Simulation summary

At the BEEF-vdW level, Ag1 Cu1 In4 Ni6 in I4/mmm, No. 139 (with the lattice vectors of Ni$_6$CuAgAl$_4$) shows a N(E) within ~0.4 eV of E$_F$ of 0.454 states/eV per atom.